## gaseous GaCl2(OtBu)
PBE0-D3(BJ) results
minimum Ga-Cl distance from the central atom to a ligand: 2.107 Å
d_max(Ga-Cl), center to ligand: 2.120 Å
Ga-O bond length (central atom to ligand): 1.748 Å
IAO charge on the central Ga: 0.96 e
net atomic charge of the central gallium atom by Bader partitioning: 1.71 e